- Al2B3P4Sb (R3m): SOGGA (remark: without LO-TO splitting) ω_max(Γ) 764 cm-1
- InAsO₄ (indium arsenate) (No. 82): MACE-MPA-0 (machine-learned potential) (remark: without LO-TO splitting) ω_max(Γ) 843 cm-1